DFT results

Task: estimate the PBE0-D3(BJ) result for gaseous [ZnH(OEt)]2.
Answer: molecular dipole 0.01 D, energy of the highest occupied molecular orbital -7.68 eV, calculated frontier orbital energy gap 7.39 eV, zero-point vibrational correction 404.1 kJ mol⁻¹, S°(298 K) 476 J/(mol K) and harmonic vibrational frequency of the most intense IR band 1139 1/cm

Task: estimate the PBE0-D3(BJ) result for gaseous YCp2(vinyl).
Answer: molecular dipole 0.76 D, energy of the highest occupied molecular orbital -6.37 eV, calculated frontier orbital energy gap 5.19 eV, zero-point vibrational correction 544.3 kJ mol⁻¹, S°(298 K) 487 J/(mol K) and harmonic vibrational frequency of the most intense IR band 792 1/cm

Q: What does ωB97M-V without VV10//ωB97X-D3(BJ) give for gaseous PHF (name: fluorohydridophosphorus)?
A: The μ_tot is 1.09 D.

Task: estimate the scalar-relativistic r2SCAN result for an isolated Ar⁰–Sb⁰ atom pair (μ < 0 if Sb is δ−, lowest-energy electronic solution found).
Answer: dipole moment at R = 0.6 Å -1.70 D, dipole moment at R = 0.7 Å -1.33 D, dipole moment at R = 0.8 Å -0.71 D, dipole moment at R = 0.9 Å -2.78 D, dipole moment at R = 1 Å -3.57 D and dipole moment at R = 1.1 Å -4.26 D

Q: What does ωB97X-D3(BJ) give for gaseous Ir(SiH3)2Cp(CO)?
A: The μ_tot is 4.69 D.

Task: estimate the ωB97X-D3(BJ) result for gaseous Zr(C2H5)Cl3.
Answer: μ_tot 2.81 D

Q: What does scalar-relativistic r2SCAN give for an isolated Sc⁰–Ni⁰ atom pair (μ < 0 if Ni is δ−, lowest-energy electronic solution found)?
A: The dipole moment at R = 0.2 Å is 1.38 D, the dipole moment at R = 0.25 Å is 1.50 D, the dipole moment at R = 0.3 Å is 1.15 D, the dipole moment at R = 0.35 Å is 0.61 D, the dipole moment at R = 0.4 Å is -1.92 D and the dipole moment at R = 0.45 Å is -3.23 D.

Q: What does PBE0-D3(BJ) give for gaseous InMe3(NH3)?
A: The molecular dipole is 4.11 D, the energy of the highest occupied molecular orbital is -6.45 eV, the calculated frontier orbital energy gap is 5.65 eV, the zero-point vibrational correction is 375.6 kJ mol⁻¹, the S°(298 K) is 443 J/(mol K) and the harmonic vibrational frequency of the most intense IR band is 1138 1/cm.

Q: What does rev-vdW-DF2 give for gaseous Al(thf)Br3 (from the crystal with space group P21, an ordered model of a disordered crystal)?
A: The total dipole moment μ_tot is 7.71 D, the lowest vibrational frequency in the harmonic approximation is 28 1/cm, the ⟨Al–Br⟩ is 2.287 angstrom and the ⟨Al–O⟩ is 1.897 angstrom.

Q: What does ωB97M-V without VV10//ωB97X-D3(BJ) give for gaseous SO2 (name: sulfur dioxide)?
A: The μ_tot is 1.77 D.

Task: estimate the ωB97M-V without VV10//ωB97X-D3(BJ) result for gaseous Si(NH2)(OMe)2 (name: amidodimethoxosilicon).
Answer: μ_tot 0.84 D

Task: estimate the ωB97M-V without VV10//ωB97X-D3(BJ) result for gaseous SeMe(SiH3) (name: methyl(silyl)selenium).
Answer: μ_tot 1.24 D